According to r2SCAN+U, LiCuO2 in Fd-3m has a largest atomic moment of 0.99 μB, a magnetisation of 0.68 T and a lead of parallel spins over the best other order of 22.7 meV per magnetic atom. According to HSE06, aluminum antimonate in Pbcn has a calculated band gap of 3.3 eV. At the r2SCAN level, CaPt3O6 in Immm shows a lattice thermal conductivity in its best direction at 300 K by the Boltzmann equation in r2SCAN of 12.49 W/(m K) and a ratio of the lattice thermal conductivity to the linear expansion at 300 K in r2SCAN of 1.48 MW/m. At the r2SCAN+rVV10 with the gap of HSE06, with independent particles level, La5YO6Te3 in Imm2 shows a film's extinction coefficient k at 193 nm of 1.47 and a film's refractive index n at 193 nm of 2.45.